Within DFT (r2SCAN), a (011)-oriented surface of Au₂CuF₈ [P2₁/c, monoclinic] (terminated by F over F, Au and F) is found to have a magnetization integrated within the sphere around each topmost Cu atom of 0.76 μB.

Within DFT (r2SCAN), a (001)-oriented surface of EuPdTl₂ [Cmcm, orthorhombic] (terminated by Tl over EuPd) is found to have a magnetization integrated within the sphere around each topmost Eu atom of 6.88 μB.